Simulation summary

[HSE06 hybrid DFT] Sr3Hf2PbO9 in P-3m1, on the lattice of Ba3Hf2PbO9: calculated energy gap = 4.42 eV